Simulation summary

formula; symmetry; case; theory; result
Tl3W2Cl9; R3m; -; r²SCAN+rVV10; magnetization M 0.00 Bohr magnetons per atom
tetragonal Ba2TeF2; I4/mmm, no. 139; -; r²SCANh; atomic volume 26.9 A^3/atom
hausmannite (Mn3O4); -; double counting: following, kelvin: 600; PBEsol+DMFT at 600 K; "minimum of the magnetic-ion character at the VBM and at the CBM (DMFT, 0 if gapless or if the gap is set by a wide band) 65 %; DMFT average long-lived local moment per Mn atom 4.2 μB"
triclinic Na2Mn(SO4)F2; P-1, no. 2; -; DFT (r2SCAN); "crystallographic density Dx 3.02 g/cc; ΔE vs. competing phases 15 meV/atom; E_coh per atom 4.38 eV/atom"